Computed values

| compound | symmetry | theory | result |
|---|---|---|---|
| TiTa2Fe8Al | P3m1 | DFT (r2SCAN) | worst-axis resistivity scaling figure of merit ρ0 × λ 18.6 ×10⁻¹⁶ Ω m²; transport spin polarization Pt 9 % |
| Sc11Mg9Ni4 | Cmmm, no. 65 | DFT (r2SCAN) | EFG Vzz (Ni) 4.92 ×10²¹ V/m²; (Vxx − Vyy)/Vzz at the Ni site 0.88; absolute value of eQV_zz/h at the nickel nucleus 19.3 MHz; highest zero-field quadrupole resonance frequency of the Ni nuclei 10.8 MHz |
| CrSi4P4 | P1, no. 1 | DFT (r2SCAN) | magnetization 0.15 T; P(EF) -100 % |
| BiTeO4 | Cc, no. 9 | DFT (r2SCAN) | effective hole mass along a direction 4° from the a axis 0.86 m0; hole effective mass along [010] 2.6 m0; mh at 4° to the (001) plane normal 4.2 m0 |
| Zr2Co2Ir | Immm, no. 71 | DFT (r2SCAN) | electronic density of states at the Fermi level N(EF) 0.76 per eV per atom |
| Mg4HfIn7 | P-3m1 | DFT (r2SCAN) | stiffness coefficient c11 75.2 GPa; stiffness coefficient c12 39.9 GPa; stiffness coefficient c13 45.6 GPa; stiffness coefficient c33 76.0 GPa; stiffness coefficient c44 24.0 GPa; stiffness coefficient c14 -2.8 GPa |
| C4H5LiO6 | P21, no. 4 | r2SCAN + SOC | band gap Eg including spin-orbit coupling (r2SCAN) 5.02 eV |
| CaZn2Al2 | P4/nmm | DFT (r2SCAN) | average interband ε₂ between 800 and 2500 nm 18 |